According to rev-vdW-DF2, N2 adsorbed on Ru(0001) precovered with 9.8 NH per nm² (1.02 nm² cell) (remark: the layer rearranges into a higher form than its reference, and a lower one may exist) has a net Bader charge on the adsorbate of -0.35 e, a work function change on adsorption of 0.35 eV and a highest harmonic wavenumber of the adsorbate of 2055 cm-1.